Calculated properties

Within DFT (r2SCAN), a Zn atom (neighbours O at 1.88, 1.98 and 2.06 Å; H at 1.71 Å; nearest metal Ga at 2.81 Å; 1.71 Å from the defect) at an O vacancy holding one H (charge +1; as H on metal; the missing O was bonded to 1 Ga and 2 Zn; nearest metals Zn at 1.9 Å, Zn at 2.1 Å, Ga at 2.1 Å, Zn at 2.8 Å and In at 3.3 Å) in amorphous InGaZnO$_{4}$ (a-InGaZnO$_{4}$) (remark: such values missed their lab check; a learned potential made the glass; includes a lasting rearrangement of the glass; the sign means little, as η is near 1) is found to have a quadrupole coupling C_Q of ⁶⁷Zn of -20.4 MHz and a field-gradient asymmetry η of 0.96.